DFT results

[HSE06 hybrid DFT] (110) MgNbRuAl surface (F-43m, cubic), 17.7 Å film: computed Eg = 0.00 eV